Calculated properties

We ran HSE06 on BaB2HfO6 [R-3] (+1% uniaxial strain along [11-20]) (remark: without LO-TO splitting) and found that its highest zone-center phonon frequency is 1277 cm⁻¹. We ran r2SCAN on YSH [P63/mmc] (+2% isotropic strain within the (11-20) plane) (remark: without LO-TO splitting) and found that its highest zone-center phonon frequency is 1196 cm⁻¹. We ran PBEsol on Au3Cu [Pm-3m] (-3% strain applied along the [111] axis) (remark: without LO-TO splitting) and found that its highest zone-center phonon frequency is 176 cm⁻¹. When Ti6ZnSn [Pm-3] is calculated with PBEsol (remark: without LO-TO splitting), the highest zone-center phonon frequency is 322 cm⁻¹. We ran PET-OMAD-S (machine-learned potential) on NaKCd2As2 [P4mm] (remark: without LO-TO splitting) and found that its highest zone-center phonon frequency is 173 cm⁻¹. We ran PET-MAD-S 1.6 (machine-learned potential) on Hf4RhPd [P4/mmm] (remark: without LO-TO splitting) and found that its highest zone-center phonon frequency is 163 cm⁻¹. When monoclinic disilver carbonate (P = 8 GPa) is calculated with PBEsol (remark: without LO-TO splitting), the highest zone-center phonon frequency is 1544 cm⁻¹. We ran PBEsol on CuSb2 [Pnnm] (remark: without LO-TO splitting) and found that its highest zone-center phonon frequency is 201 cm⁻¹. We ran PBEsol on CsAuPbTe2 [Cmme] (in the unit cell of CsAuCdTe2) (remark: without LO-TO splitting) and found that its highest zone-center phonon frequency is 196 cm⁻¹. When RuAsSe [P21/c] is calculated with PET-MAD-S 1.6 (machine-learned potential) (remark: without LO-TO splitting), the highest zone-center phonon frequency is 287 cm⁻¹. When InAl3P2As2 [P-4m2] (-1% uniaxial strain along [110]) is calculated with PBEsol (remark: without LO-TO splitting), the highest zone-center phonon frequency is 420 cm⁻¹. When AgAuS2 [C2/m] is calculated with rVV10 (remark: without LO-TO splitting), the highest zone-center phonon frequency is 302 cm⁻¹.